According to r2SCAN, Ta at the Σ5 (210)[001] symmetric tilt grain boundary in bcc W (1.11 solute atoms per nm²) (remark: this method missed its lab check) has a segregation energy from its most stable site in bulk W (negative if bound) (most stable site) of -0.34 eV.